{"compound": "Ca3O14Sb3Y2", "space_group": "C2/m", "method": "DFT-r2SCAN", "minimum antimony–oxygen bond distance d_min [angstrom]": 1.95, "minimum calcium–oxygen bond distance d_min [angstrom]": 2.20, "minimum yttrium–oxygen bond distance d_min [angstrom]": 2.26}
{"compound": "Sc6Ge2SiS3", "space_group": "C2/m", "method": "DFT-r2SCAN", "minimum scandium–silicon bond distance d_min [angstrom]": 2.67, "minimum scandium–germanium bond distance d_min [angstrom]": 2.69, "minimum scandium–sulfur bond distance d_min [angstrom]": 2.69}
{"compound": "Rb3KBi2O5", "space_group": "Cm", "method": "DFT-r2SCAN", "minimum bismuth–oxygen bond distance d_min [angstrom]": 2.02, "minimum potassium–oxygen bond distance d_min [angstrom]": 2.63, "minimum rubidium–oxygen bond distance d_min [angstrom]": 2.75}
{"compound": "Sc5CoBi2", "space_group": "Pbam", "method": "DFT-r2SCAN", "minimum scandium–cobalt bond distance d_min [angstrom]": 2.33, "minimum scandium–bismuth bond distance d_min [angstrom]": 2.98}
{"compound": "NpPu2F11", "space_group": "Ibam", "method": "r2SCAN+U", "minimum plutonium–fluorine bond distance d_min [angstrom]": 2.21, "minimum neptunium–fluorine bond distance d_min [angstrom]": 2.28}
{"compound": "Ag2In3Mg3", "space_group": "R32", "method": "DFT-r2SCAN", "minimum magnesium–indium bond distance d_min [angstrom]": 2.81, "minimum silver–indium bond distance d_min [angstrom]": 2.94}
{"compound": "AgCs2O4Pt", "space_group": "Amm2", "method": "DFT-r2SCAN", "minimum silver–oxygen bond distance d_min [angstrom]": 1.99, "minimum platinum–oxygen bond distance d_min [angstrom]": 1.99, "minimum cesium–oxygen bond distance d_min [angstrom]": 2.98}
{"compound": "Cl4K6O", "space_group": "R-3c", "method": "r2SCAN+rVV10", "minimum potassium–oxygen bond distance d_min [angstrom]": 2.54, "minimum potassium–chlorine bond distance d_min [angstrom]": 3.06}
{"compound": "Ce5CmP6", "space_group": "C2/m", "method": "r2SCAN+rVV10", "minimum Cm–P interatomic distance [angstrom]": 2.91, "minimum cerium–phosphorus bond distance d_min [angstrom]": 2.93}
{"compound": "Bi3S2Se2", "space_group": "C2/m", "method": "r2SCAN+rVV10", "minimum bismuth–sulfur bond distance d_min [angstrom]": 2.78, "minimum bismuth–selenium bond distance d_min [angstrom]": 2.94}
{"compound": "AgIn4La2Zn3", "space_group": "P-4m2", "method": "DFT-r2SCAN", "minimum zinc–indium bond distance d_min [angstrom]": 2.58, "minimum silver–indium bond distance d_min [angstrom]": 2.72, "minimum lanthanum–zinc bond distance d_min [angstrom]": 3.46}
{"compound": "C8H10", "space_group": "P2_1/c", "method": "r2SCAN+rVV10", "minimum carbon–hydrogen bond distance d_min [angstrom]": 1.08, "C–C nearest-neighbor distance [angstrom]": 1.39}
{"compound": "AuPtZn4", "space_group": "C2/m", "method": "DFT-r2SCAN", "Zn–Zn nearest-neighbor distance [angstrom]": 2.64, "minimum platinum–zinc bond distance d_min [angstrom]": 2.67, "minimum gold–zinc bond distance d_min [angstrom]": 2.74}
{"compound": "Mg2Ir2Zn", "space_group": "Immm", "method": "DFT-r2SCAN", "Ir–Ir nearest-neighbor distance [angstrom]": 2.47, "minimum iridium–zinc bond distance d_min [angstrom]": 2.50, "minimum magnesium–iridium bond distance d_min [angstrom]": 2.75}
{"compound": "C11H8O3", "space_group": "P-1", "method": "r2SCAN+rVV10", "minimum carbon–hydrogen bond distance d_min [angstrom]": 1.08, "minimum carbon–oxygen bond distance d_min [angstrom]": 1.22, "C–C nearest-neighbor distance [angstrom]": 1.36}
{"compound": "SrAgAu4", "space_group": "F-43m", "method": "DFT-r2SCAN", "Au–Au nearest-neighbor distance [angstrom]": 2.78, "minimum silver–gold bond distance d_min [angstrom]": 3.28, "minimum strontium–gold bond distance d_min [angstrom]": 3.28}
{"compound": "Ga3Ir4La2Sc", "space_group": "P-4m2", "method": "DFT-r2SCAN", "minimum iridium–gallium bond distance d_min [angstrom]": 2.48, "minimum scandium–iridium bond distance d_min [angstrom]": 2.64, "minimum lanthanum–gallium bond distance d_min [angstrom]": 3.24}
{"compound": "Ge3In6La7Pt5", "space_group": "P-6", "method": "DFT-r2SCAN", "minimum platinum–germanium bond distance d_min [angstrom]": 2.55, "minimum platinum–indium bond distance d_min [angstrom]": 2.79, "minimum lanthanum–platinum bond distance d_min [angstrom]": 3.05, "minimum lanthanum–germanium bond distance d_min [angstrom]": 3.15}
{"compound": "Y10Mg3Ru", "space_group": "P63/mmc", "method": "DFT-r2SCAN", "minimum yttrium–ruthenium bond distance d_min [angstrom]": 2.80, "minimum yttrium–magnesium bond distance d_min [angstrom]": 3.13}
{"compound": "CaRh2Sb2", "space_group": "P4/nmm", "method": "DFT-r2SCAN", "minimum rhodium–antimony bond distance d_min [angstrom]": 2.58, "minimum calcium–antimony bond distance d_min [angstrom]": 3.40}
{"compound": "AsFeNPa", "space_group": "P4/nmm", "method": "DFT-r2SCAN", "minimum protactinium–nitrogen bond distance d_min [angstrom]": 2.28, "minimum iron–arsenic bond distance d_min [angstrom]": 2.49}
{"compound": "Fe5Y", "space_group": "F-43m", "method": "DFT-r2SCAN", "Fe–Fe nearest-neighbor distance [angstrom]": 2.48, "minimum yttrium–iron bond distance d_min [angstrom]": 2.91}
{"compound": "Cl2In2N", "space_group": "C2/m", "method": "r2SCAN+rVV10", "N–N nearest-neighbor distance [angstrom]": 1.10, "minimum indium–chlorine bond distance d_min [angstrom]": 2.66}
{"compound": "GdLiSSe", "space_group": "R3m", "method": "DFT-r2SCAN", "minimum gadolinium–sulfur bond distance d_min [angstrom]": 2.76, "minimum lithium–selenium bond distance d_min [angstrom]": 2.79}
{"compound": "Ir2K3O6", "space_group": "R-3", "method": "DFT-r2SCAN", "minimum iridium–oxygen bond distance d_min [angstrom]": 1.99, "minimum potassium–oxygen bond distance d_min [angstrom]": 2.63}
{"compound": "AgBe2F8Tl3", "space_group": "P-3m1", "method": "DFT-r2SCAN", "minimum beryllium–fluorine bond distance d_min [angstrom]": 1.53, "minimum silver–fluorine bond distance d_min [angstrom]": 2.46, "minimum thallium–fluorine bond distance d_min [angstrom]": 2.54}
{"compound": "K2NaO3Tl", "space_group": "P2_1/c", "method": "DFT-r2SCAN", "minimum thallium–oxygen bond distance d_min [angstrom]": 2.10, "minimum sodium–oxygen bond distance d_min [angstrom]": 2.22, "minimum potassium–oxygen bond distance d_min [angstrom]": 2.66}
{"compound": "Fe5Rh3", "space_group": "Im-3m", "method": "DFT-r2SCAN", "Fe–Fe nearest-neighbor distance [angstrom]": 2.57, "minimum iron–rhodium bond distance d_min [angstrom]": 2.57}
{"compound": "Co2FeW", "space_group": "P4/mmm", "method": "DFT-r2SCAN", "minimum iron–cobalt bond distance d_min [angstrom]": 2.53, "minimum tungsten–cobalt bond distance d_min [angstrom]": 2.53}
{"compound": "Pd6InAs", "space_group": "P4/mmm", "method": "DFT-r2SCAN", "minimum palladium–arsenic bond distance d_min [angstrom]": 2.75, "Pd–Pd nearest-neighbor distance [angstrom]": 2.75, "minimum palladium–indium bond distance d_min [angstrom]": 2.79}
{"compound": "BaP3", "space_group": "C2/m", "method": "r2SCAN+rVV10", "P–P nearest-neighbor distance [angstrom]": 2.19, "minimum barium–phosphorus bond distance d_min [angstrom]": 3.21}
{"compound": "Sc12Co6Al", "space_group": "Im-3", "method": "DFT-r2SCAN", "Co–Co nearest-neighbor distance [angstrom]": 2.15, "minimum scandium–cobalt bond distance d_min [angstrom]": 2.48, "minimum scandium–aluminum bond distance d_min [angstrom]": 3.16}